Crystal & Symmetry & Case & Method & Remark & Result \\
\hline
a free-standing (110) film of 8 cation layers cut from monoclinic (P21/c) Hf0.5Zr0.5O2 & - & Hf and Zr in alternate planes, with 4 H2O taken up on each face per 38 Å² cell & LDA on r²SCAN+rVV10 geometries & the same calculation in r2SCAN+rVV10 missed its lab check & specific surface energy (mean of both faces, relative to the crystal and free H2O at 0 K) -1.13 J/m2; E_ads per H2O on the clean slab (negative if exothermic) -1.651 eV \\
slab model of the orthorhombic Pca21 ZrO2 (101) surface (free-standing, 4 cation layers) & - & polar direction c, 37 Å² surface cell with 1 H⁺ attached to the negative face and 1 OH⁻ to the positive face & HSE06 on r²SCAN+rVV10 geometries & not checked against measurements & specific surface energy (mean of both faces, relative to the crystal and free H2O at 0 K) 1.13 J/m2; ΔE vs. bulk m-phase (P21/c) and free H2O at 0 K 714.1 meV per cation; relative energy of the parent bulk polymorph, referenced to bulk monoclinic P21/c 62.7 meV per cation; energy of reaction of the pristine film with H2O, per charge pair formed on its faces (negative if exothermic) -2.277 eV \\
iridium monosilicide (IrSi) & Pnma, orthorhombic & (100) surface plane, outer planes as cut: Ir2/Si/Si/Ir2 at depths of 0.0/1.0/1.8/2.8 Å, axes: 5.6 × 3.3 × 6.3 Å & r²SCAN+rVV10//rev-vdW-DF2 & not checked against measurements & specific surface energy (at mid-range chemical potentials) 3.63 J/m2 \\
slab model of the orthorhombic Pca21 HfO2 (001) surface (free-standing, 4 cation layers) & - & polar direction c, 26 Å² surface cell with 1 H⁺ attached to the negative face and 1 OH⁻ to the positive face & r²SCAN on r²SCAN+rVV10 geometries & not checked against measurements & specific surface energy (mean of both faces, relative to the crystal and free H2O at 0 K) 1.35 J/m2; ΔE vs. bulk m-phase (P21/c) and free H2O at 0 K 613.6 meV per cation; relative energy of the parent bulk polymorph, referenced to bulk monoclinic P21/c 61.7 meV per cation \\
self-standing TiO2(100) film of 6 cationic layers derived from the bulk brookite structure & - & hkl in the 9.2 × 5.4 × 5.1 Å cell setting, 3 H2O/28 Å² adsorbed on each face & one-shot HSE06 on r²SCAN+rVV10 orbitals and geometries & the same calculation in r2SCAN+rVV10 missed its lab check & specific surface energy (mean of both faces, relative to the crystal and free H2O at 0 K) -0.41 J/m2; E_ads per H2O on the clean slab (negative if exothermic) -0.803 eV \\